- hexagonal Pt2Si3 [P6_3/mmc, No. 194], (0001) surface, 18.0 Å slab: DFT-PBE E_vac − EF 4.26 eV
- zinc-blende aluminum antimonide, (1 1 0) surface, 19.8 Å slab: DFT (LDA) electron affinity 4.36 eV; vs experimental value: electron affinity 3.65 eV (single crystal, (110) face, photoelectric threshold minus gap)
- cubic nickel [Fm-3m, No. 225], (0 0 1) surface, 5.3 Å slab: DFT-PBEsol spin polarization near the Fermi level -80.37 %, largest local spin magnetic moment μ_spin 0.754 μ_B
- hexagonal NbWS4 [P-6m2, No. 187], neutral interstitial O (O(i)), 24-atom simulation cell, with respect to the elemental phases: PBE+D3(BJ) formation energy -0.27 eV
- CaC2-type barium peroxide, (1 1 0) surface, 10.7 Å slab: HSE06@PBE ionization potential 4.44 eV
- CuPt-ordered Ga0.5Al0.5As [R3m, No. 160], neutral As self-interstitial (As(i)), simulation box of 28 atoms: PW91 (remark: doubtful: the moment doesn't fit the electron count, so bands are partly filled on this k-mesh) net μ_spin per cell 0.765 μ_B, largest local spin magnetic moment μ_spin 0.112 μ_B
- monoclinic ordered ZrSn0.5Ge0.5O4 [P2/m, No. 10]: rigid-ion Morse (force field) arithmetic mean of the Voigt and Reuss shear moduli 122.2 GPa, Hill-averaged Young's modulus 315.8 GPa, ω_max(Γ) of the simulation cell 930.0 1/cm, ΔE_mix vs. P2/m Sn3GeO8 and P2/m Zr3GeO8 -0.647 meV atom⁻¹
- monoclinic HfTa2Mo2C5 [C2/m, No. 12], neutral C self-interstitial (C(i)), 30-atom simulation cell, with respect to the elemental phases: RPBE (remark: doubtful: it includes the strain energy of another functional's geometry) formation energy 4.58 eV
- ScAlIn2O6 [R3], Zn substituting for Al, 1 in 4: DFT-PBE (remark: doubtful: a missing or small moment may come from starting with too little spin, or none) net μ_spin per cell 0.000 μ_B, largest local spin magnetic moment μ_spin 0.000 μ_B
- monoclinic aluminum phosphate [P2_1, No. 4], (0 0 1) surface, 13.5 Å slab: MACE-MPA-0 (machine-learned potential) specific surface energy 0.98 J/m²
- trigonal ordered In0.5Ga0.5As [P3m1, No. 156], neutral antisite Ga on the In sublattice (Ga(In)), 36-atom simulation cell, with respect to the elemental phases: DFT-r2SCAN formation energy -0.20 eV
- C54-titanium disilicide, (0 0 1) surface, 8.5 Å slab: DFT-PBEsol specific surface energy 2.14 J/m²